[mTASK] rhombohedral C3H12AlN (space group R3m, No. 160): computed VBM–CBM gap = 9.8 eV
[BLYP] cubic sodium barium phosphide (NaBaP) (space group F-43m, No. 216): computed VBM–CBM gap = 1.2 eV
[HSEsol] cyclododecasulfur (sulfur), at 6 GPa: computed VBM–CBM gap = 2.2 eV; vs measured: S (orthorhombic, Fddd) at ambient pressure: band gap = 2.6 eV
[DD-r2SCANH] Ta2O5 (space group C2/m), -1.2% uniaxial strain along [100]: computed VBM–CBM gap = 5.7 eV; vs measured: unstrained Ta2O5 (phase not stated): band gap = 4.2 eV (300 K)